## Al0.67Sc0.33N:B (16.7 cat%), layered hexagonal structure with the layers fixed flat, +3% biaxial strain relative to the wurtzite phase's (0001) plane, one Al24Sc16B8N48 SQS cell
PBEsol results
remark: not checked against measurements
a-axis lattice parameter: 3.319 Å
c-axis lattice constant: 4.551 Å

## a-HfO2 (6.7 OH/nm²), S atom (bonded to H and C, and to Hf of the surface) of intact adsorbed EtSH, coverage 0.84 × 10¹⁴ cm⁻²
r2SCAN ΔSCF on r2SCAN+rVV10 geometries results
remark: not checked against measurements; one small patch, and a learned potential made the glass
shift in sulfur 2p3/2 binding energy from that of sulfur bonded to hydrogen and carbon in ethanethiol vapour: -0.86 eV
initial-state part of the S 2p3/2 shift (relative to S bonded to H and C in gaseous EtSH): 0.69 eV
final-state (screening) part of the S 2p3/2 shift (relative to S bonded to H and C in gaseous EtSH): -1.55 eV